Calculated properties

- MgAl2S4 (I-4, tetragonal), gap: HSE06, wavelength: 589, thickness: 500: an independent-particle absorption spectrum (r²SCAN, shifted to HSE06's gap) V-number 26.0
- Be2PoTe (P3m1), gap: HSE06, wavelength: 589, thickness: 500: an independent-particle absorption spectrum (r²SCAN+rVV10, shifted to HSE06's gap) V-number 12.0